We ran r2SCAN on tetragonal RbPaS₃ in #140 and found that its E_f is -1.83 eV atom⁻¹.